Task: estimate the PBEsol on HSE06 geometries result for the V(O)-N(O) complex in MgO (charge 0, spin 1/2, about C2v symmetry, nucleus: Mg with 5 O at 2.02 to 2.09 Å, with the most spin, mean of 2 alike) (remark: the isotropic part lacks core polarization).
Answer: A_iso(²⁵Mg) -15.3 MHz and anisotropic ²⁵Mg hyperfine coupling constant b (A∥ = a + 2b) -1.46 MHz